Computed values

crystal	symmetry	functional	net moment [μB/atom]
Ru₂CrGe	Fm3̄m	DFT (PBEsol)	0.0
beta-MgCl₂	P3̄m1	r2SCAN+rVV10	0.0
NaHf₄P₅	C2/m	DFT (r2SCAN)	0.0
HfZr2Ir3Sb3	Imm2	r2SCAN+D4	0.0
Ce2AsN2	I4/mmm	DFT (r2SCAN)	0.0
Ca2TiS4	Cmmm	DFT (PBEsol)	0.0
vacancy-ordered double perovskite Tl2ZrCl6	Fm-3m	r2SCAN+rVV10	0.0
orthorhombic SiS₂	-	DFT (r2SCAN)	0.0
HfZrGe₂	Amm2	DFT (r2SCAN)	0.0
cubic Cs₃AlF₆	Fm3̄m	DFT (r2SCAN)	0.0
Zn₂ScO₂N	P3̄m1	HSE06+D3	0.0
Lu2HfO4I2	I4/mmm	r2SCAN+rVV10	0.0
ScAlO3	R3m	DFT (r2SCAN)	0.0
CsTiPt5Pb2	P4/mmm	r2SCAN+rVV10	0.0
PbHfS₃	Pnma	DFT (r2SCAN)	0.0
K₃ZnAlO₄	I222	DFT (r2SCAN)	0.0